Co3Mo2Al (space group P4/mmm), on the lattice of Ti3Mo2Al by PBEsol → bulk modulus 40 GPa
Ni4Ga3Ge (nickel gallium germanide) (space group R3) by MACE-MPA-0 (machine-learned potential) → bulk modulus 150 GPa
GaBP2 (space group P-4m2), constrained to the GaBAs2 lattice by PBEsol → bulk modulus 61 GPa
Al8P5As3 (space group Amm2), constrained to the Al8P5Sb3 lattice by PBEsol → bulk modulus 54 GPa
Zn2TaN3 (zinc tantalum nitride) (space group C2/m) by SevenNet-0 (machine-learned potential) → bulk modulus 191 GPa
Pb7S3Se3Te (space group R3m) by SevenNet-0 (machine-learned potential) → bulk modulus 44 GPa
HfNb3Si2Ge2 (space group Pm) by PET-MAD-S 1.6 (machine-learned potential) → bulk modulus 160 GPa
intermetallic Cr5Ni3 (space group Cmmm) by MACE-MPA-0 (machine-learned potential) → bulk modulus 186 GPa
LuInO3 (space group R3c) by r2SCAN → bulk modulus 167 GPa
Rn (space group P63/mmc) by LDA → bulk modulus 7 GPa
Au7Ge (gold germanide) (space group Fm-3m) by AM05 → bulk modulus 155 GPa
Zr3NbAl2C2 (zirconium niobium aluminum carbide) (space group P3m1) by MACE-MPA-0 (machine-learned potential) → bulk modulus 137 GPa
CaO (calcium oxide) by rigid-ion Morse (force field) → bulk modulus 120 GPa; vs expt.: bulk modulus 111 GPa (halite, static compression)
intermetallic AlCoNiCu (space group Pmmm) by r2SCAN → bulk modulus 168 GPa
Cs2NaP (cesium sodium phosphide) (space group P63/mmc) by BLYP+D3(BJ) → bulk modulus 16 GPa
intermetallic YNiAlGa (space group Cmc21) by PET-OMat-S (machine-learned potential) → bulk modulus 89 GPa
LiHg2TlSe4 (lithium mercury thallium selenide) (space group I-42m) by PBEsol → bulk modulus 38 GPa
intermetallic LaCu2Ga2 (space group P4/nmm), constrained to the LaIr2Ga2 lattice by PBEsol → bulk modulus 80 GPa
Co4NiAg3 (space group R-3m) by PET-OMat-S (machine-learned potential) → bulk modulus 141 GPa
CaSnCd2O4 (calcium tin cadmium oxide) (space group Aem2) by MACE-MPA-0+D3(BJ) (machine-learned potential) → bulk modulus 95 GPa
Na2AgTlF6 (sodium silver thallium fluoride) (space group R3) by PET-MAD-S 1.6 (machine-learned potential) → bulk modulus 42 GPa
BaCaFeN2 (space group C2/m) by PET-OMat-S (machine-learned potential) → bulk modulus 50 GPa
Ga5Al3TeSe7 (space group P3m1) by PET-OMat-S+D3(BJ) (machine-learned potential) → bulk modulus 30 GPa
intermetallic W3ReMn8 (space group P3m1) by MACE-MPA-0 (machine-learned potential) → bulk modulus 249 GPa